Computed values

| Compound | Space group | lab value | Method | Result |
|---|---|---|---|---|
| GeSi₃ | No. 115 | Si0.75Ge0.25 (alloy, amorphous): thermal conductivity 0.76 W/(m K) (film, differential 3-omega) | Boltzmann equation in r2SCAN | fraction of the phonon thermal conductivity carried by interband tunneling at room temperature (r2SCAN BTE) 0.04 %; lattice thermal conductivity anisotropy ratio κ_max/κ_min at room temperature (BTE, r2SCAN) 1.31; lattice thermal conductivity along the least conductive direction at room temperature (BTE, r2SCAN) 70.31 W m-1 K-1; average frequency-normalised phonon linewidth at room temperature (Boltzmann transport, r2SCAN) 0.34 %; isotropic average of the lattice thermal conductivity at room temperature at the r2SCAN level 85.0 W m-1 K-1 |
| Bi3Mo2AsO12 | P1 | - | Boltzmann equation in r2SCAN | fraction of the phonon thermal conductivity carried by interband tunneling at room temperature (r2SCAN BTE) 23.65 %; lattice thermal conductivity anisotropy ratio κ_max/κ_min at room temperature (BTE, r2SCAN) 1.34; lattice thermal conductivity along the least conductive direction at room temperature (BTE, r2SCAN) 1.47 W m-1 K-1; average frequency-normalised phonon linewidth at room temperature (Boltzmann transport, r2SCAN) 3.24 %; BTE-calculated mean phonon thermal conductivity κ_ph at room temperature using the r²SCAN functional 1.72 W m-1 K-1 |
| CdSbP | No. 5 | - | Boltzmann equation in r2SCAN+rVV10 | fraction of the phonon thermal conductivity carried by interband tunneling at room temperature (r2SCAN BTE) 2.00 %; lattice thermal conductivity anisotropy ratio κ_max/κ_min at room temperature (BTE, r2SCAN) 1.53; lattice thermal conductivity along the least conductive direction at room temperature (BTE, r2SCAN) 2.16 W m-1 K-1; average frequency-normalised phonon linewidth at room temperature (Boltzmann transport, r2SCAN) 2.10 %; mean phonon thermal conductivity κ_ph at room temperature calculated using r2SCAN with van der Waals corrections 2.57 W m-1 K-1 |
| Mg2SnGeAs4 | I-4 | - | Boltzmann equation in r2SCAN | fraction of the phonon thermal conductivity carried by interband tunneling at room temperature (r2SCAN BTE) 1.00 %; lattice thermal conductivity anisotropy ratio κ_max/κ_min at room temperature (BTE, r2SCAN) 1.05; lattice thermal conductivity along the least conductive direction at room temperature (BTE, r2SCAN) 13.27 W m-1 K-1; average frequency-normalised phonon linewidth at room temperature (Boltzmann transport, r2SCAN) 0.70 %; BTE-calculated mean phonon thermal conductivity κ_ph at room temperature using the r²SCAN functional 13.50 W m-1 K-1 |
| NaTa₃O₈ | No. 14 | - | Boltzmann equation in r2SCAN | fraction of the phonon thermal conductivity carried by interband tunneling at room temperature (r2SCAN BTE) 14.56 %; lattice thermal conductivity anisotropy ratio κ_max/κ_min at room temperature (BTE, r2SCAN) 1.94; lattice thermal conductivity along the least conductive direction at room temperature (BTE, r2SCAN) 2.56 W m-1 K-1; average frequency-normalised phonon linewidth at room temperature (Boltzmann transport, r2SCAN) 1.93 %; isotropic average of the lattice thermal conductivity at room temperature at the r2SCAN level 3.6 W m-1 K-1 |
| InGa₃Te₄ | No. 186 | - | Boltzmann equation in r2SCAN+rVV10 | fraction of the phonon thermal conductivity carried by interband tunneling at room temperature (r2SCAN BTE) 0.47 %; lattice thermal conductivity anisotropy ratio κ_max/κ_min at room temperature (BTE, r2SCAN) 21.81; lattice thermal conductivity along the least conductive direction at room temperature (BTE, r2SCAN) 0.54 W m-1 K-1; average frequency-normalised phonon linewidth at room temperature (Boltzmann transport, r2SCAN) 0.78 %; BTE-calculated mean phonon thermal conductivity κ_ph at room temperature using the r²SCAN functional 8.05 W m-1 K-1 |
| MgGeO₃ ilmenite | - | - | Boltzmann equation in r2SCAN | fraction of the phonon thermal conductivity carried by interband tunneling at room temperature (r2SCAN BTE) 2.00 %; lattice thermal conductivity anisotropy ratio κ_max/κ_min at room temperature (BTE, r2SCAN) 1.26; lattice thermal conductivity along the least conductive direction at room temperature (BTE, r2SCAN) 14.46 W m-1 K-1; average frequency-normalised phonon linewidth at room temperature (Boltzmann transport, r2SCAN) 1.20 %; isotropic average of the lattice thermal conductivity at room temperature at the r2SCAN level 17.0 W m-1 K-1 |
| MgCdZn2Se4 | I-42m | - | Boltzmann equation in r2SCAN | fraction of the phonon thermal conductivity carried by interband tunneling at room temperature (r2SCAN BTE) 1.79 %; lattice thermal conductivity anisotropy ratio κ_max/κ_min at room temperature (BTE, r2SCAN) 1.09; minimum over directions of the r2SCAN lattice thermal conductivity (LTC) at room temperature 7.00 W m-1 K-1; average frequency-normalised phonon linewidth at room temperature (Boltzmann transport, r2SCAN) 1.02 %; BTE-calculated mean phonon thermal conductivity κ_ph at room temperature using the r²SCAN functional 7.42 W m-1 K-1 |
| CdZn₄Se₄S | No. 44 | - | Boltzmann equation in r2SCAN | fraction of the phonon thermal conductivity carried by interband tunneling at room temperature (r2SCAN BTE) 1.91 %; lattice thermal conductivity anisotropy ratio κ_max/κ_min at room temperature (BTE, r2SCAN) 1.35; lattice thermal conductivity along the least conductive direction at room temperature (BTE, r2SCAN) 8.19 W m-1 K-1; average frequency-normalised phonon linewidth at room temperature (Boltzmann transport, r2SCAN) 1.17 %; BTE-calculated mean phonon thermal conductivity κ_ph at room temperature using the r²SCAN functional 9.53 W m-1 K-1 |
| AgZnGaS₃ | No. 8 | - | Boltzmann equation in r2SCAN+rVV10 | fraction of the phonon thermal conductivity carried by interband tunneling at room temperature (r2SCAN BTE) 2.90 %; lattice thermal conductivity anisotropy ratio κ_max/κ_min at room temperature (BTE, r2SCAN) 1.50; lattice thermal conductivity along the least conductive direction at room temperature (BTE, r2SCAN) 2.40 W m-1 K-1; average frequency-normalised phonon linewidth at room temperature (Boltzmann transport, r2SCAN) 2.63 %; BTE-calculated mean phonon thermal conductivity κ_ph at room temperature using the r²SCAN functional 2.95 W m-1 K-1; r²SCAN+rVV10 κ_l,avg at room temperature and grain size d = 20 nm 1.149 W m-1 K-1 |
| CaBi₂O₆ | No. 162 | - | Boltzmann equation in r2SCAN | fraction of the phonon thermal conductivity carried by interband tunneling at room temperature (r2SCAN BTE) 3.03 %; lattice thermal conductivity anisotropy ratio κ_max/κ_min at room temperature (BTE, r2SCAN) 2.20; lattice thermal conductivity along the least conductive direction at room temperature (BTE, r2SCAN) 3.74 W m-1 K-1; average frequency-normalised phonon linewidth at room temperature (Boltzmann transport, r2SCAN) 1.51 %; isotropic average of the lattice thermal conductivity at room temperature at the r2SCAN level 6.74 W m-1 K-1 |
| 14H-SiC | - | SiC (phase not stated): thermal conductivity 5 W/(cm K) (approximate value) | Boltzmann equation in r2SCAN | fraction of the phonon thermal conductivity carried by interband tunneling at room temperature (r2SCAN BTE) 0.52 %; average frequency-normalised phonon linewidth at room temperature (Boltzmann transport, r2SCAN) 0.14 %; BTE-calculated mean phonon thermal conductivity κ_ph at room temperature using the r²SCAN functional 339.12 W m-1 K-1; direction-averaged κ_L (r2SCAN, 300 K, 20 nm grains) 30.5 W m-1 K-1 |
| Na₅InS₄ | No. 11 | - | Boltzmann equation in r2SCAN+rVV10 | fraction of the phonon thermal conductivity carried by interband tunneling at room temperature (r2SCAN BTE) 30.46 %; lattice thermal conductivity anisotropy ratio κ_max/κ_min at room temperature (BTE, r2SCAN) 1.16; lattice thermal conductivity along the least conductive direction at room temperature (BTE, r2SCAN) 0.97 W m-1 K-1; average frequency-normalised phonon linewidth at room temperature (Boltzmann transport, r2SCAN) 5.66 %; BTE-calculated mean phonon thermal conductivity κ_ph at room temperature using the r²SCAN functional 1.06 W m-1 K-1 |
| Mg₂Ge₂As₃P | No. 5 | - | Boltzmann equation in r2SCAN | fraction of the phonon thermal conductivity carried by interband tunneling at room temperature (r2SCAN BTE) 0.53 %; lattice thermal conductivity anisotropy ratio κ_max/κ_min at room temperature (BTE, r2SCAN) 1.14; lattice thermal conductivity along the least conductive direction at room temperature (BTE, r2SCAN) 13.52 W m-1 K-1; average frequency-normalised phonon linewidth at room temperature (Boltzmann transport, r2SCAN) 0.75 %; BTE-calculated mean phonon thermal conductivity κ_ph at room temperature using the r²SCAN functional 14.26 W m-1 K-1 |
| ZnPtO₃ | No. 148 | - | Boltzmann equation in r2SCAN+rVV10 | fraction of the phonon thermal conductivity carried by interband tunneling at room temperature (r2SCAN BTE) 1.73 %; lattice thermal conductivity anisotropy ratio κ_max/κ_min at room temperature (BTE, r2SCAN) 1.85; lattice thermal conductivity along the least conductive direction at room temperature (BTE, r2SCAN) 8.38 W m-1 K-1; average frequency-normalised phonon linewidth at room temperature (Boltzmann transport, r2SCAN) 0.97 %; BTE-calculated mean phonon thermal conductivity κ_ph at room temperature using the r²SCAN functional 13.12 W m-1 K-1 |
| Sr₃SiO | No. 62 | - | Boltzmann equation in r2SCAN | fraction of the phonon thermal conductivity carried by interband tunneling at room temperature (r2SCAN BTE) 12.45 %; lattice thermal conductivity anisotropy κ_max/κ_min at room temperature (r2SCAN) 1.06; minimum over directions of the r2SCAN lattice thermal conductivity (LTC) at room temperature 2.59 W m-1 K-1; mean relative phonon linewidth at room temperature (r2SCAN) 2.9 %; BTE-calculated mean phonon thermal conductivity κ_ph at room temperature using the r²SCAN functional 2.68 W m-1 K-1 |